Crystal & Space group & Theory & Remark & LO phonon at Γ [cm⁻¹] & measured \\
\hline
Pb$_2$KCl$_5$ & P2$_1$/c, no. 14 & PBEsol & it relaxed far from the starting structure; the highest of several in any direction & 223 & - \\
Ba3V2O8 & R-3m & PBEsol & the highest of several in any direction & 922 & - \\
hexagonal CdSe & - & HSEsol & the highest of several in any direction & 210 & zone-centre LO phonon 217 cm⁻¹ (wurtzite) \\
CrSc$_3$O$_6$ & R$\bar{3}$, no. 148 & r²SCAN+rVV10 & the highest of several in any direction; with HSE06's ε∞ & 763 & - \\
tetragonal Na$_3$SbS$_4$ & P$\bar{4}$2$_1$c, no. 114 & HSEsol & the highest of several in any direction & 415 & - \\
geikielite (MgTiO3) & R-3 & r²SCAN0 & the highest of several in any direction & 854 & - \\
pyrophanite (MnTiO3) & R-3 & HSE06+D3 & D3 may have made this false; the highest of several in any direction & 780 & - \\
rutile SnO$_2$ & P4$_2$/mnm, no. 136 & B3LYP & the highest of several in any direction & 726 & - \\
chalcopyrite GaCuS$_2$ & - & B3LYP & the highest of several in any direction & 378 & - \\
zircon-type LuVO4 & I41/amd & r²SCANh & the highest of several in any direction & 992 & - \\
GaN & - & revPBE & the highest of several in any direction & 686 & zone-centre LO phonon 742 cm⁻¹ (wurtzite, 298 K, E1, Raman) \\
Al$_2$Mg$_3$Si$_3$O$_{12}$ & Ia$\bar{3}$d, no. 230 & HSE06 & the highest of several & 1064 & - \\
EuF$_2$ & Fm$\bar{3}$m, no. 225 & vdW-DF2 & the same as its TO mode, since it is a metal in this method & 169 & zone-centre LO phonon 347 cm⁻¹ (fluorite, 298 K) \\
LaVO4 & P21/c & PBE & the highest of several in any direction & 905 & - \\
gahnite (Al$_2$ZnO$_4$) & - & HSEsol & the highest of several & 850 & - \\
NaCl-type YbS & - & vdW-DF3-opt2 & the same as its TO mode, since it is a metal in this method & 233 & zone-centre LO phonon 276 cm⁻¹ (77 K, IR) \\
scheelite-type MoSrO$_4$ & I4$_1$/a, no. 88 & r²SCAN+rVV10 & the highest of several in any direction & 920 & - \\
Li3NiCoMnO6 & C2 & BLYP & the highest of several in any direction & 592 & - \\
portlandite (CaO$_2$H$_2$) & - & PBE & the highest of several in any direction & 3713 & - \\
1T-SnS$_2$ & - & r²SCANh & the highest of several in any direction & 364 & - \\
Rb2ZrF6 & P-3m1 & PBE & the highest of several in any direction & 553 & - \\
sulvanite (VCu$_3$S$_4$) & - & revPBE+D3 & the highest of several & 446 & - \\
delafossite CuLaO$_2$ & - & LDA & the highest of several in any direction & 723 & - \\
beta-CrK$_2$O$_4$ & - & HSEsol & the highest of several in any direction & 1034 & - \\